Relaxed structures from a DFT study of interstitial Be at the Lomer edge dislocation in Si (Fd-3m)

They can include metastable forms and reference structures, such as a clean host or a free molecule. Learned potentials proposed many of the starting structures, and made any amorphous part.

The defect in the dipole's cell (BeSi560, charge +2), relaxed in r2SCAN:
561
Lattice="19.118 -19.3038 -1.9265 19.1181 19.3038 1.9234 0 0 15.3992" pbc="T T T"
Si 19.201 -17.248 -0.001
Si 21.218 -15.863 -0.001
Si 17.393 -15.838 0
Si 15.9 -11.675 0.001
Si 19.633 -11.736 -0.001
Si 23.472 -11.729 -0.002
Si 12.13 -11.54 0.014
Si 25.451 -10.365 -0.002
Si 10.194 -10.283 -0.006
Si 14.061 -10.284 -0.002
Si 17.79 -10.313 -0.001
Si 21.555 -10.341 -0.002
Si 8.274 -6.463 0.001
Si 12.115 -6.465 0
Si 15.826 -6.305 -0.001
Si 19.529 -6.191 -0.001
Si 23.396 -6.163 -0.002
Si 27.352 -6.033 -0.002
Si 31.278 -6.033 -0.002
Si 10.195 -5.231 0
Si 6.491 -5.015 0
Si 13.899 -5.018 -0.001
Si 17.578 -4.812 -0.001
Si 21.394 -4.804 -0.002
Si 25.29 -4.737 -0.002
Si 33.339 -4.738 -0.002
Si 29.314 -4.572 -0.002
Si 9.004 -1.239 -0.001
Si 11.385 -1.24 0
Si 5.413 -0.761 0
Si 14.973 -0.762 -0.001
Si 1.543 -0.707 0
Si 18.841 -0.71 -0.001
Si 22.702 -0.676 -0.001
Si 35.908 -0.668 -0.003
Si 31.969 -0.556 -0.002
Si 26.629 -0.536 -0.002
Si 18.855 -18.591 1.925
Si 17.585 -14.483 1.924
Si 21.399 -14.493 1.923
Si 19.537 -13.103 1.923
Si 23.399 -13.131 1.923
Si 15.834 -12.988 1.925
Si 10.193 -9.007 1.925
Si 14.052 -9.003 1.926
Si 17.785 -8.979 1.925
Si 21.553 -8.951 1.923
Si 25.451 -8.93 1.923
Si 29.314 -8.923 1.923
Si 8.264 -7.739 1.924
Si 12.127 -7.743 1.922
Si 15.897 -7.618 1.924
Si 19.63 -7.557 1.924
Si 23.472 -7.564 1.923
Si 27.377 -7.48 1.923
Si 10.195 -3.987 1.925
Si 6.585 -3.716 1.925
Si 13.805 -3.718 1.924
Si 17.385 -3.458 1.924
Si 21.21 -3.436 1.924
Si 25.16 -3.335 1.918
Si 33.47 -3.342 1.923
Si 29.319 -3.11 1.921
Si 8.506 -2.472 1.924
Si 11.883 -2.473 1.925
Si 4.987 -2.093 1.925
Si 15.4 -2.094 1.924
Si 19.195 -2.051 1.924
Si 23.051 -2.021 1.925
Si 35.573 -2.019 1.923
Si 27.063 -1.89 1.92
Si 31.57 -1.898 1.925
Si 7.94 1.899 1.925
Si 12.448 1.899 1.925
Si 3.94 2.025 1.925
Si 16.448 2.023 1.924
Si 20.303 2.053 1.925
Si 24.086 2.087 1.921
Si 34.524 2.097 1.924
Si 31.003 2.481 1.914
Si 10.194 3.115 1.924
Si 6.046 3.348 1.925
Si 14.343 3.347 1.925
Si 18.288 3.441 1.925
Si 22.109 3.465 1.931
Si 25.686 3.713 1.935
Si 32.93 3.725 1.928
Si 29.32 4.005 1.929
Si 8.259 7.487 1.924
Si 12.131 7.487 1.925
Si 16.036 7.574 1.925
Si 19.876 7.568 1.926
Si 23.613 7.636 1.936
Si 27.379 7.755 1.935
Si 10.195 8.931 1.924
Si 14.056 8.939 1.924
Si 17.952 8.962 1.924
Si 21.716 8.992 1.922
Si 25.455 9.021 1.918
Si 23.682 13.001 1.924
Si 16.114 13.139 1.925
Si 19.978 13.113 1.924
Si 18.113 14.5 1.924
Si 21.928 14.493 1.924
Si 27.622 2.457 1.973
Si 19.206 -17.247 3.849
Si 21.221 -15.863 3.848
Si 17.399 -15.839 3.849
Si 15.898 -11.676 3.849
Si 19.632 -11.736 3.848
Si 23.471 -11.729 3.848
Si 25.451 -10.365 3.848
Si 14.053 -10.292 3.847
Si 17.788 -10.315 3.849
Si 21.555 -10.341 3.848
Si 8.274 -6.466 3.85
Si 12.114 -6.468 3.848
Si 15.825 -6.307 3.85
Si 19.529 -6.191 3.849
Si 23.398 -6.16 3.846
Si 27.352 -6.031 3.847
Si 31.277 -6.032 3.847
Si 10.195 -5.233 3.849
Si 6.491 -5.018 3.849
Si 13.898 -5.02 3.848
Si 17.578 -4.813 3.849
Si 21.394 -4.804 3.849
Si 25.292 -4.733 3.846
Si 33.338 -4.737 3.849
Si 29.314 -4.569 3.849
Si 9.004 -1.24 3.85
Si 11.385 -1.24 3.85
Si 14.974 -0.762 3.849
Si 18.843 -0.709 3.849
Si 22.715 -0.666 3.847
Si 35.913 -0.668 3.848
Si 26.652 -0.549 3.847
Si 31.976 -0.545 3.845
Si 7.547 0.55 3.85
Si 12.841 0.55 3.849
Si 16.781 0.671 3.849
Si 10.194 4.576 3.849
Si 6.172 4.745 3.849
Si 14.217 4.744 3.85
Si 8.233 6.04 3.849
Si 12.155 6.039 3.849
Si 16.107 6.172 3.85
Si 31.24 6.472 3.849
Si 21.726 10.325 3.85
Si 25.461 10.3 3.849
Si 14.059 10.373 3.85
Si 17.956 10.351 3.85
Si 16.037 11.738 3.85
Si 19.879 11.745 3.848
Si 23.614 11.685 3.846
Si 12.132 11.824 3.85
Si 22.12 15.848 3.849
Si 18.296 15.87 3.849
Si 20.311 17.255 3.849
Si 12.126 -11.552 3.85
Si 10.197 -10.285 3.85
Si 5.414 -0.762 3.85
Si 1.546 -0.708 3.85
Si 3.607 0.672 3.85
Si 20.652 0.713 3.85
Si 24.524 0.768 3.855
Si 34.108 0.767 3.85
Si 28.15 1.209 3.899
Si 30.526 1.254 3.853
Si 18.107 4.81 3.85
Si 21.919 4.82 3.854
Si 25.61 5.038 3.858
Si 33.024 5.027 3.852
Si 29.301 5.263 3.857
Si 19.968 6.201 3.85
Si 23.671 6.311 3.851
Si 27.383 6.491 3.86
Si 18.856 -18.59 5.773
Si 17.587 -14.482 5.773
Si 21.4 -14.493 5.773
Si 19.538 -13.102 5.773
Si 23.4 -13.131 5.773
Si 15.836 -12.988 5.774
Si 10.196 -9.002 5.774
Si 14.049 -9.008 5.774
Si 17.785 -8.98 5.774
Si 21.554 -8.949 5.772
Si 25.45 -8.929 5.773
Si 29.313 -8.922 5.773
Si 8.263 -7.741 5.774
Si 12.129 -7.741 5.774
Si 15.894 -7.622 5.774
Si 19.629 -7.557 5.774
Si 23.473 -7.562 5.772
Si 27.377 -7.479 5.773
Si 10.195 -3.988 5.774
Si 6.585 -3.717 5.774
Si 13.804 -3.72 5.774
Si 17.386 -3.457 5.773
Si 21.213 -3.432 5.772
Si 25.162 -3.337 5.771
Si 33.468 -3.338 5.772
Si 29.318 -3.107 5.772
Si 8.507 -2.473 5.774
Si 11.884 -2.474 5.774
Si 4.988 -2.094 5.775
Si 15.4 -2.095 5.774
Si 19.196 -2.05 5.774
Si 23.055 -2.017 5.773
Si 35.574 -2.019 5.773
Si 27.062 -1.894 5.776
Si 31.571 -1.89 5.773
Si 7.941 1.899 5.774
Si 12.447 1.899 5.774
Si 3.943 2.025 5.775
Si 16.446 2.024 5.774
Si 20.3 2.056 5.775
Si 24.093 2.101 5.777
Si 34.533 2.101 5.773
Si 27.623 2.492 5.785
Si 31.011 2.489 5.779
Si 10.194 3.115 5.774
Si 6.047 3.348 5.774
Si 14.341 3.346 5.775
Si 18.285 3.44 5.775
Si 22.107 3.463 5.777
Si 25.692 3.719 5.775
Si 32.937 3.725 5.775
Si 29.318 3.995 5.773
Si 8.259 7.487 5.774
Si 12.131 7.487 5.774
Si 16.036 7.574 5.775
Si 19.876 7.568 5.775
Si 23.612 7.628 5.775
Si 27.379 7.764 5.785
Si 10.195 8.931 5.774
Si 14.056 8.939 5.775
Si 17.952 8.962 5.775
Si 21.721 8.987 5.773
Si 25.452 9.019 5.775
Si 23.683 12.999 5.772
Si 16.114 13.14 5.774
Si 19.979 13.111 5.774
Si 18.114 14.5 5.774
Si 21.929 14.491 5.772
Si 19.206 -17.248 7.698
Si 21.221 -15.863 7.698
Si 17.399 -15.839 7.697
Si 15.898 -11.676 7.698
Si 19.633 -11.735 7.698
Si 23.472 -11.729 7.698
Si 12.126 -11.552 7.698
Si 25.451 -10.364 7.698
Si 10.197 -10.285 7.698
Si 14.053 -10.292 7.7
Si 17.788 -10.315 7.699
Si 21.556 -10.34 7.698
Si 8.275 -6.466 7.699
Si 12.115 -6.468 7.7
Si 15.825 -6.307 7.698
Si 19.531 -6.189 7.698
Si 23.398 -6.16 7.698
Si 27.352 -6.031 7.698
Si 31.277 -6.031 7.698
Si 10.195 -5.233 7.699
Si 6.491 -5.018 7.7
Si 13.899 -5.02 7.7
Si 17.578 -4.813 7.698
Si 21.396 -4.801 7.698
Si 25.292 -4.734 7.698
Si 33.337 -4.734 7.698
Si 29.315 -4.568 7.698
Si 9.004 -1.24 7.699
Si 11.385 -1.241 7.699
Si 5.414 -0.762 7.7
Si 14.973 -0.762 7.698
Si 1.546 -0.707 7.7
Si 18.843 -0.708 7.698
Si 22.716 -0.665 7.698
Si 35.912 -0.666 7.697
Si 26.66 -0.541 7.697
Si 31.972 -0.541 7.697
Si 7.548 0.55 7.699
Si 12.841 0.549 7.699
Si 3.608 0.672 7.7
Si 16.781 0.671 7.698
Si 20.652 0.712 7.698
Si 24.526 0.766 7.698
Si 34.106 0.768 7.697
Si 28.13 1.238 7.697
Si 30.511 1.246 7.697
Si 10.194 4.576 7.699
Si 6.172 4.745 7.699
Si 14.216 4.744 7.699
Si 18.107 4.811 7.699
Si 21.921 4.822 7.699
Si 25.605 5.031 7.698
Si 33.026 5.03 7.697
Si 29.317 5.25 7.698
Si 8.233 6.04 7.699
Si 12.155 6.04 7.699
Si 16.106 6.172 7.699
Si 19.97 6.2 7.699
Si 23.675 6.313 7.698
Si 27.391 6.474 7.698
Si 31.241 6.476 7.698
Si 21.725 10.324 7.698
Si 25.454 10.305 7.698
Si 14.058 10.374 7.699
Si 17.955 10.352 7.699
Si 16.036 11.739 7.7
Si 19.879 11.744 7.699
Si 23.61 11.689 7.698
Si 12.131 11.825 7.699
Si 22.122 15.846 7.699
Si 18.297 15.869 7.699
Si 20.313 17.253 7.699
Si 18.855 -18.59 9.623
Si 17.585 -14.483 9.622
Si 21.399 -14.493 9.623
Si 19.537 -13.103 9.623
Si 23.399 -13.131 9.623
Si 15.834 -12.988 9.623
Si 10.193 -9.007 9.624
Si 14.052 -9.003 9.621
Si 17.786 -8.979 9.623
Si 21.554 -8.949 9.623
Si 25.451 -8.929 9.623
Si 29.314 -8.922 9.623
Si 8.264 -7.739 9.625
Si 12.127 -7.743 9.626
Si 15.897 -7.618 9.624
Si 19.631 -7.556 9.623
Si 23.473 -7.562 9.623
Si 27.377 -7.479 9.622
Si 10.195 -3.987 9.623
Si 6.585 -3.716 9.624
Si 13.805 -3.717 9.624
Si 17.386 -3.457 9.623
Si 21.213 -3.432 9.624
Si 25.162 -3.337 9.624
Si 33.468 -3.337 9.624
Si 29.318 -3.106 9.623
Si 8.507 -2.472 9.624
Si 11.884 -2.473 9.624
Si 4.988 -2.093 9.625
Si 15.401 -2.093 9.623
Si 19.196 -2.05 9.623
Si 23.055 -2.017 9.622
Si 35.574 -2.018 9.621
Si 27.062 -1.894 9.619
Si 31.57 -1.889 9.621
Si 7.941 1.899 9.624
Si 12.447 1.899 9.624
Si 3.943 2.025 9.624
Si 16.446 2.024 9.623
Si 20.3 2.056 9.622
Si 24.093 2.101 9.62
Si 34.533 2.101 9.62
Si 27.623 2.491 9.61
Si 31.012 2.489 9.616
Si 10.194 3.115 9.624
Si 6.047 3.348 9.624
Si 14.341 3.346 9.624
Si 18.285 3.44 9.623
Si 22.107 3.463 9.621
Si 25.692 3.719 9.621
Si 32.937 3.725 9.619
Si 29.318 3.995 9.621
Si 8.259 7.488 9.624
Si 12.131 7.487 9.624
Si 16.035 7.574 9.624
Si 19.875 7.568 9.623
Si 23.612 7.628 9.621
Si 27.378 7.764 9.611
Si 10.195 8.931 9.624
Si 14.056 8.939 9.624
Si 17.952 8.962 9.624
Si 21.721 8.988 9.624
Si 25.451 9.019 9.621
Si 23.683 12.999 9.624
Si 16.113 13.142 9.624
Si 19.979 13.112 9.624
Si 18.114 14.5 9.624
Si 21.929 14.491 9.625
Si 19.201 -17.248 11.548
Si 21.218 -15.863 11.548
Si 17.392 -15.838 11.547
Si 15.9 -11.675 11.546
Si 19.633 -11.736 11.547
Si 23.472 -11.729 11.547
Si 12.13 -11.541 11.535
Si 25.451 -10.365 11.547
Si 14.061 -10.284 11.549
Si 17.79 -10.313 11.548
Si 21.556 -10.34 11.547
Si 8.274 -6.463 11.548
Si 12.115 -6.465 11.548
Si 15.826 -6.305 11.548
Si 19.53 -6.191 11.548
Si 23.398 -6.16 11.549
Si 27.352 -6.031 11.548
Si 31.277 -6.032 11.548
Si 10.195 -5.231 11.549
Si 6.491 -5.015 11.549
Si 13.899 -5.018 11.549
Si 17.579 -4.812 11.548
Si 21.395 -4.804 11.547
Si 25.292 -4.733 11.549
Si 33.338 -4.737 11.547
Si 29.313 -4.569 11.546
Si 9.004 -1.239 11.549
Si 11.385 -1.24 11.549
Si 5.414 -0.761 11.55
Si 14.974 -0.762 11.548
Si 1.545 -0.707 11.55
Si 18.843 -0.709 11.548
Si 22.715 -0.666 11.549
Si 35.913 -0.668 11.547
Si 26.651 -0.549 11.549
Si 12.841 0.55 11.549
Si 7.547 0.55 11.549
Si 3.607 0.672 11.549
Si 16.782 0.672 11.548
Si 20.652 0.713 11.546
Si 24.524 0.769 11.541
Si 34.108 0.768 11.544
Si 28.151 1.209 11.497
Si 30.527 1.253 11.542
Si 10.194 4.576 11.549
Si 6.172 4.745 11.549
Si 14.216 4.744 11.549
Si 18.107 4.81 11.548
Si 21.919 4.82 11.543
Si 25.61 5.038 11.538
Si 33.024 5.027 11.542
Si 29.301 5.262 11.537
Si 8.233 6.04 11.549
Si 12.155 6.04 11.549
Si 16.106 6.172 11.549
Si 19.968 6.201 11.547
Si 23.671 6.311 11.545
Si 27.384 6.491 11.535
Si 31.24 6.472 11.546
Si 21.725 10.325 11.547
Si 25.46 10.3 11.547
Si 14.058 10.374 11.549
Si 17.956 10.352 11.549
Si 16.037 11.739 11.549
Si 19.878 11.746 11.549
Si 12.131 11.825 11.549
Si 22.12 15.848 11.548
Si 18.296 15.87 11.548
Si 20.311 17.255 11.548
Si 10.194 -10.283 11.555
Si 31.977 -0.546 11.55
Si 23.614 11.686 11.55
Si 27.623 2.457 13.422
Si 18.851 -18.59 13.473
Si 17.59 -14.485 13.473
Si 21.4 -14.494 13.473
Si 19.54 -13.102 13.473
Si 23.4 -13.131 13.472
Si 15.846 -12.983 13.473
Si 10.194 -8.998 13.474
Si 14.052 -9.001 13.473
Si 17.785 -8.979 13.473
Si 21.553 -8.95 13.472
Si 25.451 -8.93 13.472
Si 29.314 -8.923 13.472
Si 8.262 -7.735 13.474
Si 12.129 -7.738 13.473
Si 15.898 -7.616 13.473
Si 19.63 -7.557 13.473
Si 23.472 -7.564 13.472
Si 27.377 -7.48 13.472
Si 10.194 -3.986 13.474
Si 6.585 -3.715 13.474
Si 13.804 -3.717 13.474
Si 17.386 -3.457 13.473
Si 21.21 -3.436 13.472
Si 25.16 -3.335 13.477
Si 33.469 -3.342 13.473
Si 29.319 -3.11 13.474
Si 8.506 -2.471 13.474
Si 11.883 -2.472 13.474
Si 4.987 -2.093 13.475
Si 15.401 -2.094 13.473
Si 19.195 -2.051 13.473
Si 23.051 -2.021 13.471
Si 35.573 -2.019 13.471
Si 27.063 -1.89 13.475
Si 31.57 -1.898 13.47
Si 7.94 1.9 13.474
Si 12.448 1.899 13.474
Si 3.94 2.025 13.474
Si 16.448 2.024 13.473
Si 20.303 2.053 13.472
Si 24.086 2.086 13.476
Si 34.524 2.097 13.47
Si 31.002 2.481 13.481
Si 10.194 3.115 13.474
Si 6.045 3.348 13.474
Si 14.343 3.347 13.474
Si 18.288 3.441 13.473
Si 22.109 3.465 13.467
Si 25.686 3.713 13.46
Si 32.93 3.725 13.466
Si 29.32 4.006 13.466
Si 8.259 7.487 13.474
Si 12.131 7.487 13.474
Si 16.036 7.574 13.474
Si 19.875 7.568 13.472
Si 23.613 7.636 13.459
Si 27.379 7.755 13.46
Si 10.195 8.931 13.474
Si 14.056 8.939 13.474
Si 17.952 8.962 13.474
Si 21.716 8.992 13.475
Si 25.456 9.021 13.478
Si 23.682 13.002 13.472
Si 16.113 13.141 13.474
Si 19.978 13.113 13.473
Si 18.113 14.501 13.473
Si 21.928 14.493 13.473
Si 12.841 0.55 15.399
Si 7.546 0.55 15.399
Si 3.605 0.672 15.399
Si 16.78 0.671 15.398
Si 20.648 0.712 15.398
Si 24.506 0.761 15.398
Si 34.1 0.768 15.397
Si 28.13 1.238 15.398
Si 30.514 1.24 15.397
Be 27.62 3.758 15.396
Si 10.196 4.576 15.399
Si 6.173 4.745 15.399
Si 14.219 4.743 15.399
Si 18.112 4.809 15.399
Si 21.92 4.809 15.398
Si 25.577 5.035 15.397
Si 33.05 5.012 15.397
Si 29.374 5.299 15.398
Si 8.234 6.04 15.399
Si 12.157 6.04 15.399
Si 16.11 6.173 15.399
Si 19.972 6.204 15.399
Si 23.638 6.343 15.397
Si 27.397 6.483 15.397
Si 31.317 6.512 15.398
Si 21.723 10.328 15.398
Si 25.456 10.309 15.398
Si 14.058 10.373 15.399
Si 17.955 10.352 15.399
Si 16.037 11.739 15.399
Si 19.876 11.747 15.398
Si 23.61 11.692 15.398
Si 12.131 11.824 15.399
Si 22.12 15.848 15.399
Si 18.296 15.87 15.399
Si 20.311 17.255 15.398
